Calculated properties

PBEsol predicts that Sr-doped m-Hf₀.₅Zr₀.₅O₂ (P21/c), 3.12 cat% Sr, with 1.56% compensating O vacancies (clamped to the polar phase's (001) plane at -1% biaxial strain, in its own lowest orientation, one quasi-random Zr16Hf15SrO63 cell) (remark: not checked against measurements) has a pseudocubic lattice parameter, shortest axis of 4.990 Å, an intermediate pseudocubic lattice constant of 5.200 Å and a max(a_pc, b_pc, c_pc) of 5.327 Å. r2SCAN gives the P21/c monoclinic phase of HfO₂ with Ce dopants occupying 6.25% of cation sites (stress-free, one quasi-random Hf30Ce2O64 cell) a pseudocubic lattice parameter, shortest axis of 5.145 Å, an intermediate pseudocubic lattice constant of 5.202 Å and a max(a_pc, b_pc, c_pc) of 5.325 Å. LDA predicts that polar orthorhombic (Pca21) ZrO2 with Ge on 6.25% of the cation sites (clamped to the polar phase's (111) plane at +2% biaxial strain, in its own lowest orientation, one quasi-random Zr30Ge2O64 cell) (remark: not checked against measurements; the best-oriented polar phase is strongly distorted) has a pseudocubic lattice parameter, shortest axis of 5.029 Å, an intermediate pseudocubic lattice constant of 5.038 Å and a max(a_pc, b_pc, c_pc) of 5.277 Å. LDA gives tetragonal (P42/nmc) Hf₀.₅Zr₀.₅O₂ co-doped with Al on 3.12% and Ga on 3.12% of the cation sites, with compensating vacancies on 1.56% of the O sites (stress-free, one quasi-random Hf15Zr15AlGaO63 cell) (remark: not checked against measurements) a pseudocubic lattice parameter, shortest axis of 5.005 Å, an intermediate pseudocubic lattice constant of 5.007 Å and a max(a_pc, b_pc, c_pc) of 5.095 Å. r2SCAN+rVV10 predicts that antipolar orthorhombic (Pbca) ZrO2 with Ce on 12.5% of the cation sites, with the dopants filling adjacent cation planes in turn, normal to the polar phase's a axis (stress-free, Zr28Ce4O64 cell) has a pseudocubic lattice parameter, shortest axis of 5.085 Å, an intermediate pseudocubic lattice constant of 5.127 Å and a max(a_pc, b_pc, c_pc) of 5.302 Å. LDA gives Mg:HfO₂ in the antipolar Pbca phase, 3.12 cation% Mg, with compensating V_O on 1.56% of O sites (clamped to the polar phase's (111) plane at -1% biaxial strain, in its own lowest orientation, one quasi-random Hf31MgO63 cell) (remark: not checked against measurements) a pseudocubic lattice parameter, shortest axis of 4.940 Å, an intermediate pseudocubic lattice constant of 4.994 Å and a max(a_pc, b_pc, c_pc) of 5.157 Å. r2SCAN gives tetragonal (P42/nmc) ZrO2 with Y on 12.5% of the cation sites and Nb on 12.5% of the cation sites (stress-free, one quasi-random Zr24Y4Nb4O64 cell) (remark: not checked against measurements) a pseudocubic lattice parameter, shortest axis of 5.119 Å, an intermediate pseudocubic lattice constant of 5.134 Å and a max(a_pc, b_pc, c_pc) of 5.222 Å. LDA gives In:HfO₂ in the antipolar Pbca phase, 6.25 cation% In, with compensating V_O on 1.56% of O sites (stress-free, one quasi-random Hf30In2O63 cell) (remark: not checked against measurements) a pseudocubic lattice parameter, shortest axis of 4.964 Å, an intermediate pseudocubic lattice constant of 5.006 Å and a max(a_pc, b_pc, c_pc) of 5.184 Å. PBEsol gives Sr:HfO₂ in the antipolar Pbca phase, 6.25 cation% Sr, with compensating V_O on 3.12% of O sites (stress-free, one quasi-random Hf30Sr2O62 cell) (remark: not checked against measurements) a pseudocubic lattice parameter, shortest axis of 5.025 Å, an intermediate pseudocubic lattice constant of 5.121 Å and a max(a_pc, b_pc, c_pc) of 5.206 Å. r2SCAN+rVV10 predicts that Sr-doped m-HfO₂ (P21/c), 3.12 cat% Sr, with 1.56% compensating O vacancies (clamped to the polar phase's (111) plane at -2% biaxial strain, in its own lowest orientation, one quasi-random Hf31SrO63 cell) (remark: not checked against measurements; the monoclinic phase is strongly distorted) has a pseudocubic lattice parameter, shortest axis of 5.037 Å, an intermediate pseudocubic lattice constant of 5.135 Å and a max(a_pc, b_pc, c_pc) of 5.340 Å. r2SCAN+rVV10 predicts that polar orthorhombic (Pca21) ZrO2 with Ba on 3.12% of the cation sites and compensating vacancies on 1.56% of the O sites (clamped to the polar phase's (111) plane at -3% biaxial strain, in its own lowest orientation, one quasi-random Zr31BaO63 cell) (remark: not checked against measurements) has a pseudocubic lattice parameter, shortest axis of 5.009 Å, an intermediate pseudocubic lattice constant of 5.052 Å and a max(a_pc, b_pc, c_pc) of 5.223 Å. r2SCAN predicts that the P21/c monoclinic phase of Hf₀.₅Zr₀.₅O₂ with Al dopants on 12.5% of cation sites and W co-dopants on 6.25% (stress-free, one quasi-random Hf13Zr13Al4W2O64 cell) (remark: not checked against measurements) has a pseudocubic lattice parameter, shortest axis of 5.087 Å, an intermediate pseudocubic lattice constant of 5.100 Å and a max(a_pc, b_pc, c_pc) of 5.333 Å. LDA predicts that Sc-doped m-HfO₂ (P21/c), 12.5 cat% Sc, with 3.12% compensating O vacancies (clamped to the polar phase's (001) plane at +2% biaxial strain, in its own lowest orientation, one quasi-random Hf28Sc4O62 cell) (remark: not checked against measurements) has a pseudocubic lattice parameter, shortest axis of 5.077 Å, an intermediate pseudocubic lattice constant of 5.086 Å and a max(a_pc, b_pc, c_pc) of 5.257 Å. r2SCAN+rVV10 gives tetragonal (P42/nmc) ZrO2 with Sc on 12.5% of the cation sites and Nb on 12.5% of the cation sites (stress-free, one quasi-random Zr24Sc4Nb4O64 cell) (remark: not checked against measurements) a pseudocubic lattice parameter, shortest axis of 5.060 Å, an intermediate pseudocubic lattice constant of 5.073 Å and a max(a_pc, b_pc, c_pc) of 5.186 Å. r2SCAN+rVV10 gives antipolar orthorhombic Hf₀.₅Zr₀.₅O₂ (space group Pbca) in which tantalum substitutes for 6.25% of the cations and nitrogen for 3.12% of the anions (stress-free, one quasi-random Hf15Zr15Ta2O62N2 cell) (remark: not checked against measurements) a pseudocubic lattice parameter, shortest axis of 5.005 Å, an intermediate pseudocubic lattice constant of 5.064 Å and a max(a_pc, b_pc, c_pc) of 5.230 Å. LDA predicts that Zn:HfO₂ in the antipolar Pbca phase, 9.38 cation% Zn, with compensating V_O on 4.69% of O sites (stress-free, one quasi-random Hf29Zn3O61 cell) (remark: not checked against measurements) has a pseudocubic lattice parameter, shortest axis of 4.963 Å, an intermediate pseudocubic lattice constant of 5.021 Å and a max(a_pc, b_pc, c_pc) of 5.124 Å. r2SCAN+rVV10 gives gadolinium-doped tetragonal ZrO₂ (space group P42/nmc) with Gd on 6.25% of its cation sites and compensating vacancies on 1.56% of its O sites (clamped to the polar phase's (001) plane at +1% biaxial strain, in its own lowest orientation, one quasi-random Zr30Gd2O63 cell) (remark: not checked against measurements) a pseudocubic lattice parameter, shortest axis of 5.077 Å, an intermediate pseudocubic lattice constant of 5.139 Å and a max(a_pc, b_pc, c_pc) of 5.330 Å. HSE06 predicts that the tetragonal polymorph of HfO₂ (P42/nmc) with 12.5% of its cations replaced by Al, one cation plane normal to the polar phase's b axis being filled before the adjacent one is started, and 3.12% of its O sites left vacant to balance the charge (stress-free, Hf28Al4O62 cell) (remark: not checked against measurements; the tetragonal cell is distorted, and is tetragonal only on average) has a pseudocubic lattice parameter, shortest axis of 5.019 Å, an intermediate pseudocubic lattice constant of 5.063 Å and a max(a_pc, b_pc, c_pc) of 5.112 Å. LDA gives tetragonal (P42/nmc) ZrO₂ co-doped with La on 6.25% and Ce on 3.12% of the cation sites, with compensating vacancies on 1.56% of the O sites (stress-free, one quasi-random Zr29La2CeO63 cell) (remark: not checked against measurements) a pseudocubic lattice parameter, shortest axis of 5.079 Å, an intermediate pseudocubic lattice constant of 5.096 Å and a max(a_pc, b_pc, c_pc) of 5.127 Å. PBEsol predicts that samarium-doped tetragonal Hf₀.₅Zr₀.₅O₂ (space group P42/nmc) with Sm on 12.5% of its cation sites and compensating vacancies on 3.12% of its O sites (stress-free, one quasi-random Hf14Zr14Sm4O62 cell) (remark: not checked against measurements; the tetragonal cell is distorted, and is tetragonal only on average; nearer to cubic than to tetragonal) has a pseudocubic lattice parameter, shortest axis of 5.122 Å, an intermediate pseudocubic lattice constant of 5.136 Å and a max(a_pc, b_pc, c_pc) of 5.137 Å. r2SCAN gives Ti-doped tetragonal ZrO₂ (P42/nmc) with 37.5% of the cation sites substituted (stress-free, one quasi-random Zr20Ti12O64 cell) (remark: not checked against measurements; the tetragonal cell is distorted, and is tetragonal only on average) a pseudocubic lattice parameter, shortest axis of 4.970 Å, an intermediate pseudocubic lattice constant of 5.014 Å and a max(a_pc, b_pc, c_pc) of 5.291 Å. PBEsol gives Ti-doped Pbcn Hf₀.₅Zr₀.₅O₂ (3.12 cat.% Ti) (stress-free, one quasi-random Zr16Hf15TiO64 cell) (remark: not checked against measurements) a pseudocubic lattice parameter, shortest axis of 4.934 Å, an intermediate pseudocubic lattice constant of 5.189 Å and a max(a_pc, b_pc, c_pc) of 5.688 Å. r2SCAN+rVV10 gives silicon-doped HfO₂, antipolar orthorhombic phase (Pbca), dopant concentration 9.38% of cation sites (stress-free, one quasi-random Hf29Si3O64 cell) (remark: not checked against measurements) a pseudocubic lattice parameter, shortest axis of 4.965 Å, an intermediate pseudocubic lattice constant of 5.040 Å and a max(a_pc, b_pc, c_pc) of 5.171 Å. r2SCAN predicts that HfO₂ in the tetragonal P42/nmc structure with Nb replacing 12.5% of the cations and N replacing 6.25% of the anions (stress-free, one quasi-random Hf28Nb4O60N4 cell) (remark: not checked against measurements) has a pseudocubic lattice parameter, shortest axis of 5.057 Å, an intermediate pseudocubic lattice constant of 5.066 Å and a max(a_pc, b_pc, c_pc) of 5.228 Å. r2SCAN+rVV10 predicts that Ti-doped tetragonal ZrO₂ (P42/nmc) with 6.25% of the cation sites substituted (clamped to the polar phase's (111) plane at +2% biaxial strain, in its own lowest orientation, one quasi-random Zr30Ti2O64 cell) (remark: not checked against measurements) has a pseudocubic lattice parameter, shortest axis of 5.083 Å, an intermediate pseudocubic lattice constant of 5.103 Å and a max(a_pc, b_pc, c_pc) of 5.253 Å. PBEsol predicts that the P21/c monoclinic phase of HfO₂ with Sn dopants occupying 3.12% of cation sites (stress-free, one quasi-random Hf31SnO64 cell) (remark: not checked against measurements) has a pseudocubic lattice parameter, shortest axis of 5.098 Å, an intermediate pseudocubic lattice constant of 5.174 Å and a max(a_pc, b_pc, c_pc) of 5.275 Å. PBEsol gives tetragonal (P42/nmc) HfO2 with Gd on 12.5% of the cation sites and Ta on 12.5% of the cation sites (stress-free, one quasi-random Hf24Gd4Ta4O64 cell) (remark: not checked against measurements) a pseudocubic lattice parameter, shortest axis of 5.094 Å, an intermediate pseudocubic lattice constant of 5.105 Å and a max(a_pc, b_pc, c_pc) of 5.164 Å. LDA predicts that Ce-doped tetragonal ZrO₂ (P42/nmc) with 6.25% of the cation sites substituted (clamped to the polar phase's (001) plane at +2% biaxial strain, in its own lowest orientation, one quasi-random Zr30Ce2O64 cell) (remark: not checked against measurements; the tetragonal cell is distorted, and is tetragonal only on average) has a pseudocubic lattice parameter, shortest axis of 5.107 Å, an intermediate pseudocubic lattice constant of 5.144 Å and a max(a_pc, b_pc, c_pc) of 5.334 Å. PBEsol predicts that Pbcn Hf₀.₅Zr₀.₅O₂ with 12.5% Mo on the cation sublattice and 6.25% of the cation sites left vacant for charge compensation (stress-free, one quasi-random Zr14Hf12Mo4O64 cell) (remark: not checked against measurements) has a pseudocubic lattice parameter, shortest axis of 4.990 Å, an intermediate pseudocubic lattice constant of 5.102 Å and a max(a_pc, b_pc, c_pc) of 5.406 Å. LDA gives monoclinic HfO₂ (P21/c) with uncompensated O vacancies on 1.56% of O sites (clamped to the polar phase's (001) plane at +2% biaxial strain, in its own lowest orientation, Hf32O63 cell) (remark: not checked against measurements) a pseudocubic lattice parameter, shortest axis of 5.070 Å, an intermediate pseudocubic lattice constant of 5.076 Å and a max(a_pc, b_pc, c_pc) of 5.285 Å. PBEsol predicts that Mn-doped m-Hf₀.₅Zr₀.₅O₂ (P21/c), 6.25 cat% Mn, with 3.12% compensating O vacancies (stress-free, one quasi-random Hf15Zr15Mn2O62 cell) (remark: not checked against measurements) has a pseudocubic lattice parameter, shortest axis of 5.121 Å, an intermediate pseudocubic lattice constant of 5.183 Å and a max(a_pc, b_pc, c_pc) of 5.286 Å. r2SCAN+rVV10 predicts that antipolar orthorhombic (Pbca) Hf0.5Zr0.5O2 with Te on 12.5% of the cation sites (stress-free, one quasi-random Hf14Zr14Te4O64 cell) (remark: not checked against measurements) has a pseudocubic lattice parameter, shortest axis of 5.056 Å, an intermediate pseudocubic lattice constant of 5.099 Å and a max(a_pc, b_pc, c_pc) of 5.278 Å.